Task: estimate the r²SCAN result for the (001) facet of Ir1 Pt1 (space group I4₁/amd) (3.9 Å film).
Answer: vacuum work function 5.84 eV

Task: estimate the r²SCAN result for the (100) facet of Al1 In8 (space group I4/mmm) (5.1 Å film).
Answer: vacuum work function 4.19 eV